First-principles data

RuW7 (space group Im-3m), +1.6% uniaxial strain along [111]; GFN1-xTB (tight binding); V/N: 16.9 Å³ per atom